* monoclinic In2Sb2Se3Te3 [Cm]: HSE06@PBE theoretical VBM–CBM gap 0.47 eV